Computed values

HfZrTaN3 [C2/c] by r²SCAN+rVV10 → volume 11 Å³ per atom
InSe [Pnnm] by LDA (remark: doubtful: it includes the strain energy of another functional's geometry) → formation energy -0.4 eV per atom [experiment: InSe (phase not stated): formation enthalpy = -118 kJ/mol, or -0.6115 eV/atom (298.15 K)]
CaAl2SnO6 [R3] by PBEsol → static dielectric constant 13
Hf3ZrSn2 [P-4m2], -1.5% biaxial strain in the (001) plane by PET-OMat-S (machine-learned potential) → lowest optical phonon at the zone centre (negative if imaginary) 63.62 cm⁻¹
Al2PSbO8 [Cmmm] by LDA → hole mass (harmonic mean over directions) 1.381 m_e, shear modulus (Hill average) 156.0 GPa, Young's modulus (Hill average) 386.8 GPa, Poisson's ratio (Hill average) 0.240, longitudinal speed of sound in a polycrystal 9.353 km/s
MoPt3 [Pm-3m], on the lattice of CrPt3 by PET-OMat-S (machine-learned potential) (remark: without LO-TO splitting) → highest zone-center phonon frequency 180 cm⁻¹
MoRhCu [Imm2] by HSE06 (remark: without LO-TO splitting) → highest zone-center phonon frequency 252 cm⁻¹
Hg5S4Se [I4/mmm] by LDA → volume 20 Å³ per atom
Zr3NbV4Ge4 [I4mm] by LDA → density of states within about 0.4 eV of the Fermi level 0.530 states/eV per atom
VTi2SiC4 [P3m1], -1.5% uniaxial strain along [11-20] by vdW-DF-cx → density of states within about 0.2 eV of the Fermi level 0.345 states/eV per atom
Sc3Se2S [Immm] by SevenNet-0 (machine-learned potential) → volume 20 Å³ per atom
La3CoSb [Pm-3m] by HISS → computed band gap 0.0 eV
HgCd3Se2Te2 [Amm2] by LDA → computed band gap 0.0 eV
RbI2 [I4/mmm] by WC → volume 48 Å³ per atom
Pt2AgB [R3m] by HSE06 (remark: doubtful: it includes the strain energy of another functional's geometry) → formation energy -0.2 eV per atom
Sn3Ge2Si3 [P3m1] by WC → formation energy 0.2 eV per atom
TaNbNi [Fmmm] by HSE12s+SOC → computed band gap 0.0 eV
BeCdO2 [I-42d], at 12 GPa by PBEsol → static dielectric constant 11
ZnPtPd2 [P4/mmm] by PET-OMAD-S (machine-learned potential) → volume 14 Å³ per atom
Ag6As2O6SeS [R3] by HSE06 → computed smallest direct gap 1.631 eV
CrCo4 [I4/m] by MEAM (force field) → elastic constant C44 75.54 GPa, Poisson's ratio (Hill average) 0.348, longitudinal speed of sound in a polycrystal 5.706 km/s, transverse speed of sound in a polycrystal 2.752 km/s, elastic Debye temperature 412.6 K
AgInSeTe [R3m] by SG4 → density of states within about 0.2 eV of the Fermi level 0.055 states/eV per atom
CsPbInCl6 [P312] by AM05 → formation energy -1.3 eV per atom
Gd3As2Bi [P-3m1] by PBEsol (remark: without LO-TO splitting) → highest zone-center phonon frequency 180 cm⁻¹